{"formula": "BaSr3Rh4Co4Sn8", "sg": "I4mm, tetragonal", "xc": "HISS", "remark": "doubtful: it includes the strain energy of another functional's geometry", "energy of mixing from BaRhCoSn2 and SrRhCoSn2 in the P4/nmm structure [meV/atom]": 1.793}